Calculated properties

[PBE] Ca1 O6 Ru2 Ti1 (No. 155): electronic density of states near the Fermi level (within about 0.2 eV) = 0.601 states/eV per atom, spin polarization near the Fermi level = -41.13 %, highest spin magnetic moment among all atomic sites = 0.687 μ_B
[LDA] Hf2NbCr2N5 (R3m), -2% biaxial strain in the (0001) plane: electronic density of states near the Fermi level (within about 0.2 eV) = 0.525 states/eV per atom, spin polarization near the Fermi level = 28.66 %, highest spin magnetic moment among all atomic sites = 1.830 μ_B, E(ε) − E(0) = 12.71 meV per atom, average in-plane stress (tensile positive) = -10.20 GPa
[PBE] GeSnCSe (R3m), at 2 GPa: electronic density of states near the Fermi level (within about 0.2 eV) = 0.382 states/eV per atom, average v_F = 7.472 10⁵ m/s
[PBEsol] MnTe (P63/mmc) (remark: doubtful): electronic density of states near the Fermi level (within about 0.2 eV) = 0.453 states/eV per atom, Hill-averaged Poisson ratio = 0.208
[PBEsol] Nb1 S2, two-dimensional structure, in-plane strain: +3%, biaxial: electronic density of states near the Fermi level (within about 0.2 eV) = 0.924 states/eV per atom, E(ε) − E(0) = 24.83 meV per atom, avg. in-plane σ_2D (tension > 0) = 4.090 N/m
[PBEsol] Fe2 Ni1 Pt1 (No. 47): electronic density of states near the Fermi level (within about 0.2 eV) = 0.640 states/eV per atom, average v_F = 4.047 10⁵ m/s, spin polarization near the Fermi level = -40.05 %, highest spin magnetic moment among all atomic sites = 2.670 μ_B
[LDA] Cd2 Cu2 N1 (No. 123): electronic density of states near the Fermi level (within about 0.2 eV) = 0.344 states/eV per atom
[PBE] Ge1 Pd1 Si1 (No. 129): electronic density of states near the Fermi level (within about 0.2 eV) = 0.455 states/eV per atom
[vdW-DF-cx] In1 Ni2 Sn1 (No. 225), -1% (001) biaxial strain: electronic density of states near the Fermi level (within about 0.2 eV) = 0.317 states/eV per atom, average v_F = 8.090 10⁵ m/s, E(ε) − E(0) = 1.340 meV per atom, average in-plane stress (tensile positive) = -1.265 GPa
[WC] Co1 Fe2 Ni5 (No. 47): electronic density of states near the Fermi level (within about 0.2 eV) = 0.629 states/eV per atom, spin polarization near the Fermi level = -54.51 %, highest spin magnetic moment among all atomic sites = 2.746 μ_B
[LDA] Be2Hf2AlSb (P-6m2), -0.8% biaxial strain in the (0001) plane: electronic density of states near the Fermi level (within about 0.2 eV) = 0.150 states/eV per atom, E(ε) − E(0) = 1.650 meV per atom, average in-plane stress (tensile positive) = -2.098 GPa
[PBEsol] Nb1 O4 Ru1 (No. 65): electronic density of states near the Fermi level (within about 0.2 eV) = 0.600 states/eV per atom, spin polarization near the Fermi level = -42.36 %, highest spin magnetic moment among all atomic sites = 0.575 μ_B
[rev-vdW-DF2] beta-WB (Cmcm), +1.5% uniaxial strain along [001], other dimensions held: electronic density of states near the Fermi level (within about 0.2 eV) = 0.400 states/eV per atom, average v_F = 6.619 10⁵ m/s
[PBEsol] ordered W0.25Mo0.75N (No. 42), -1.6% uniaxial deformation along [010]: electronic density of states near the Fermi level (within about 0.2 eV) = 0.540 states/eV per atom, E(ε) − E(0) = 4.625 meV per atom, uniaxial stress σ (positive in tension) = -9.358 GPa
[PBEsol] Pb1 Pd5 Sn1 (No. 160): electronic density of states near the Fermi level (within about 0.2 eV) = 0.560 states/eV per atom
[r2SCAN] SnPbGe2 (Pmm2): electronic density of states near the Fermi level (within about 0.2 eV) = 0.145 states/eV per atom
[PBEsol] TaWNi6 (P-6m2), -0.8% biaxial strain in the (0001) plane: electronic density of states near the Fermi level (within about 0.2 eV) = 0.562 states/eV per atom, E(ε) − E(0) = 2.463 meV per atom, average in-plane stress (tensile positive) = -4.353 GPa
[PBEsol] Al1 As1 Sc1 V1 (No. 6), +2.25% shear, axes [100] and [010]: electronic density of states near the Fermi level (within about 0.2 eV) = 0.488 states/eV per atom, E(ε) − E(0) = 1.514 meV per atom, shear stress τ = 1.318 GPa
[r2SCAN+D3(BJ)] Ga3 Sb1 Te6 (No. 160): electronic density of states near the Fermi level (within about 0.2 eV) = 0.315 states/eV per atom
[PBEsol] Cu1 O4 Zn3 (No. 156): electronic density of states near the Fermi level (within about 0.2 eV) = 0.407 states/eV per atom, spin polarization near the Fermi level = -28.07 %, highest spin magnetic moment among all atomic sites = 0.192 μ_B
[r2SCAN] Ru2 Ti1 W1 (No. 123), -3% (001) biaxial strain: electronic density of states near the Fermi level (within about 0.2 eV) = 0.624 states/eV per atom, average v_F = 5.338 10⁵ m/s, average in-plane stress (tensile positive) = -11.82 GPa
[LDA] Ga1 Sb1 (No. 119): electronic density of states near the Fermi level (within about 0.2 eV) = 0.378 states/eV per atom, average v_F = 12.29 10⁵ m/s
[PBEsol] ordered Ta0.5Nb0.5P (No. 25), -1% uniaxial deformation along [010] (remark: doubtful): electronic density of states near the Fermi level (within about 0.2 eV) = 0.103 states/eV per atom
[revPBE] As1 Cd2 I1 (No. 187), pressure: 0.5 GPa: electronic density of states near the Fermi level (within about 0.2 eV) = 0.219 states/eV per atom, average v_F = 4.813 10⁵ m/s